DFT results

formula & symmetry & case & functional & formation energy [eV/atom] \\
\hline
RuHfGe & P$\bar{6}$m2 & - & HSE06 hybrid DFT & -0.69 \\
Fe3Co3Pt2 & P21/m & 2 + 2 superlattice & DFT (PBEsol) & -0.05 \\
InHf$_2$Mg & P4/mmm & - & PET-OMAD-S (machine-learned potential) & -0.09 \\
WReTe$_4$ & P$\bar{3}$m1 & 2 + 2 superlattice & rev-vdW-DF2 & 0.09 \\